Simulation summary

Formula	Space group	Functional	Result
rhombohedral AsI3	R-3	r²SCAN+rVV10	mean Bader charge on arsenic atoms 0.63 e; mean Bader charge on iodine atoms -0.21 e
tetragonal InZn7Ca2	P-4m2	DFT-r2SCAN	mean Bader charge on calcium atoms 1.40 e; mean Bader charge on zinc atoms -0.37 e; mean Bader charge on indium atoms -0.19 e
orthorhombic Al5Sc3	Pnma	DFT-r2SCAN	mean Bader charge on scandium atoms 1.35 e; mean Bader charge on aluminum atoms -0.81 e
monoclinic W6V3Ta2	C2/m	DFT-r2SCAN	mean Bader charge on tantalum atoms 0.21 e; mean Bader charge on vanadium atoms 0.71 e; mean Bader charge on tungsten atoms -0.43 e
α-Mg2P2O7	P21/c	DFT-r2SCAN	mean Bader charge on magnesium atoms 1.79 e; mean Bader charge on phosphorus atoms 3.90 e; mean Bader charge on oxygen atoms -1.63 e
CePtBi	F-43m	r²SCAN+rVV10	mean Bader charge on cerium atoms 1.54 e; mean Bader charge on platinum atoms -1.29 e; mean Bader charge on bismuth atoms -0.25 e
orthorhombic Au4Mg4Y3	Immm	DFT-r2SCAN	mean Bader charge on yttrium atoms 1.70 e; mean Bader charge on magnesium atoms 1.45 e; mean Bader charge on gold atoms -2.73 e
monoclinic PaMgSrN3	P21/m	DFT-r2SCAN	mean Bader charge on strontium atoms 1.48 e; mean Bader charge on magnesium atoms 1.67 e; mean Bader charge on protactinium atoms 2.49 e; mean Bader charge on nitrogen atoms -1.88 e
monoclinic SnNb4Ta	C2/m	DFT-r2SCAN	mean Bader charge on tantalum atoms 0.05 e; mean Bader charge on niobium atoms 0.19 e; mean Bader charge on tin atoms -0.80 e
YNiRh2Si2	Imma	DFT-r2SCAN	mean Bader charge on yttrium atoms 1.78 e; mean Bader charge on nickel atoms -0.47 e; mean Bader charge on rhodium atoms -1.06 e; mean Bader charge on silicon atoms 0.40 e
Ca3Au4Sn	R-3m	DFT-r2SCAN	mean Bader charge on calcium atoms 1.41 e; mean Bader charge on gold atoms -1.10 e; mean Bader charge on tin atoms 0.17 e
orthorhombic Al3Tb2Ge4	Cmce	DFT-r2SCAN	mean Bader charge on terbium atoms 1.52 e; mean Bader charge on aluminum atoms 1.48 e; mean Bader charge on germanium atoms -1.87 e
CuOF2	C2/m	r²SCAN+rVV10	mean Bader charge on copper atoms 1.39 e; mean Bader charge on oxygen atoms 0.00 e; mean Bader charge on fluorine atoms -0.70 e
tetragonal GaVSc2N	P4/mmm	DFT-r2SCAN	mean Bader charge on scandium atoms 1.53 e; mean Bader charge on vanadium atoms 0.79 e; mean Bader charge on gallium atoms -1.86 e; mean Bader charge on nitrogen atoms -1.98 e
Gd3NiGa5	P-62m	DFT-r2SCAN	mean Bader charge on gadolinium atoms 1.40 e; mean Bader charge on nickel atoms -0.79 e; mean Bader charge on gallium atoms -0.68 e
tetragonal AlAuV2	P4/mmm	DFT-r2SCAN	mean Bader charge on vanadium atoms 0.68 e; mean Bader charge on gold atoms -2.35 e; mean Bader charge on aluminum atoms 1.00 e